First-principles data

Q: What does PBEsol give for ordered InP₀.₅Sb₀.₅ [C2/m, monoclinic]?
A: The K0 is 66 GPa.

Task: estimate the HSE06 result for Mg₂ScTaO₆ [R3, rhombohedral].
Answer: computed minimum direct band gap 6.255 eV

Task: estimate the PBEsol result for CuAgGa₂S₂Se₂ [P1, triclinic] (remark: without LO-TO splitting).
Answer: ω_max(Γ) 338 cm⁻¹

Q: What does r2SCAN give for K₂ZnGeCl₆ [R3, rhombohedral] (remark: doubtful: two programs disagree under PBEsol)?
A: The average volume per atom is 32 A^3/atom.